Simulation summary

Y₃Au₇In₂ intermetallic (P3̄m1, no. 164) / r2SCAN meta-GGA / energy of formation -0.75 eV/atom
CsMg₂Mn₂As₃ (cesium magnesium manganese arsenide) (P4mm, no. 99) / r²SCAN+rVV10 / energy of formation -0.69 eV/atom
Na₂AgHgF₇ (sodium silver mercury fluoride) (Imma, no. 74) / r2SCAN meta-GGA / energy of formation -1.97 eV/atom
PdSiBr7 (P-1) / r²SCAN+rVV10 / energy of formation -0.62 eV/atom
Lu2MnPt2 (P4/mbm) / r2SCAN meta-GGA / energy of formation -1.04 eV/atom
VCr3N (P4/mmm) / r2SCAN meta-GGA / energy of formation -0.46 eV/atom
Y₂MgAl₃ intermetallic (R3̄m, no. 166) / DFT (PBEsol) / energy of formation -0.42 eV/atom
NiFeOF3 (P21) / r²SCAN+U / energy of formation -2.19 eV/atom